Simulation summary

| Compound | Symmetry | Case | Theory | Remark | Result |
|---|---|---|---|---|---|
| Na3LiSn2O6 | P1 | - | PBEsol | - | mean electronic relative permittivity 3.190; long-wavelength refractive index (mean over directions) 1.786 |
| AlGaSb2 | Pmm2 | - | PBEsol | doubtful | mean electronic relative permittivity 15.87; long-wavelength refractive index (mean over directions) 3.983 |
| GeSi5 | Imm2 | - | PBEsol | doubtful | mean electronic relative permittivity 13.88; mean lattice thermal conductivity at 300 K 52.92 W/(m K); mean lattice thermal conductivity at 300 K with a single isotope of each element 57.61 W/(m K); long-wavelength refractive index (mean over directions) 3.726 |
| La4Se3O4 | Amm2 | biaxially strained by -1.6% in the (010) plane | r²SCAN | doubtful: the k-mesh, or the interpolation on it, may be too coarse | mean electronic relative permittivity 8.327 |
| Ag4Li4SeS3 | Cm | - | r²SCAN | doubtful | mean electronic relative permittivity 5.731; long-wavelength refractive index (mean over directions) 2.394 |
| CuRbSe | I4/mmm | - | r²SCAN | - | mean electronic relative permittivity 3.384; long-wavelength refractive index (mean over directions) 1.839 |
| Rb2CAs2 | C2/m | - | r²SCAN | - | mean electronic relative permittivity 3.874; long-wavelength refractive index (mean over directions) 1.968 |
| Al2MgCa2Se6 | P1 | - | PBEsol | - | mean electronic relative permittivity 5.028; long-wavelength refractive index (mean over directions) 2.242 |
| MoHgO4 | C2/c | - | r²SCAN | - | mean electronic relative permittivity 4.952; long-wavelength refractive index (mean over directions) 2.225 |
| Na3InP2O8 | C2/m | - | r2SCAN+D3(BJ)-ATM | - | mean electronic relative permittivity 2.640; long-wavelength refractive index (mean over directions) 1.625 |
| AuScO3 | Cmmm | - | PBEsol | doubtful | mean electronic relative permittivity 7.045; long-wavelength refractive index (mean over directions) 2.654 |
| RaBaTe6 | P-4 | - | PBEsol | doubtful | mean electronic relative permittivity 17.61; long-wavelength refractive index (mean over directions) 4.197 |
| TaGa2AsO8 | Cmmm | biaxially strained by -2.4% in the (010) plane | EV93 | - | mean electronic relative permittivity 4.459; long-wavelength refractive index (mean over directions) 2.112 |
| AuIn3O6 | P-1 | - | SOGGA11 | - | mean electronic relative permittivity 5.643; long-wavelength refractive index (mean over directions) 2.376 |
| SiGe3N4O2 | P1 | - | r²SCAN | - | mean electronic relative permittivity 3.655; long-wavelength refractive index (mean over directions) 1.912 |
| BAl4SbAs4 | Imm2 | at 6 GPa | PBEsol | doubtful | mean electronic relative permittivity 10.39; long-wavelength refractive index (mean over directions) 3.223 |
| Mg2GeSiAs4 | I-4 | - | PBEsol | doubtful | mean electronic relative permittivity 11.20; long-wavelength refractive index (mean over directions) 3.347 |
| Cs3RbPd2TeSe3 | P1 | - | PBEsol | doubtful | mean electronic relative permittivity 6.889; long-wavelength refractive index (mean over directions) 2.625 |
| VLu2AsO8 | I-4m2 | - | r2SCAN+D3(BJ)-ATM | - | mean electronic relative permittivity 3.786; long-wavelength refractive index (mean over directions) 1.946; birefringence (extraordinary less ordinary index) 0.156 |
| Bi2Mg2S4IBr | Cm | - | r²SCAN | - | mean electronic relative permittivity 6.684; long-wavelength refractive index (mean over directions) 2.585 |
| Zn3CdMgSe5 | R3m | using the MgCdZn3S5 cell parameters | r²SCAN | - | mean electronic relative permittivity 5.909; long-wavelength refractive index (mean over directions) 2.431 |
| K2WO2F4 | C2/m | - | LDA | - | mean electronic relative permittivity 2.658; long-wavelength refractive index (mean over directions) 1.631 |
| RbCdIrCl6 | P312 | - | PBEsol | - | mean electronic relative permittivity 3.220; long-wavelength refractive index (mean over directions) 1.794; birefringence (extraordinary less ordinary index) -0.236 |
| Li2In2SeS3 | C2 | - | r²SCAN | - | mean electronic relative permittivity 4.806; long-wavelength refractive index (mean over directions) 2.192 |